BeB2C2 in Pnnm, orthorhombic; PET-OMAD-S (machine-learned potential); formation energy: 0.00 eV per atom
Pd2AgZn in Fm-3m, cubic; DFT-LDA (remark: without LO-TO splitting); highest zone-center phonon: 212 cm⁻¹
HfTaTi2N2 in Pm, monoclinic; DFT (PBEsol); bulk modulus: 224 GPa
In3BP4 in Amm2, orthorhombic; r2SCAN+D3(BJ); volume: 21.6 Å³ per atom
vanadium digermanide in I4/mmm, tetragonal; RPA@r2SCAN; formation energy: -0.12 eV per atom
SnGe2SiS8 in P-4; HSE06 hybrid DFT; calculated band gap: 3.60 eV
CaCu2SiS4 in I-42m, tetragonal; DFT-LDA; volume: 18.7 Å³ per atom
CuHg2AlSeS3 in Cm, monoclinic; DFT (PBEsol); bulk modulus: 69 GPa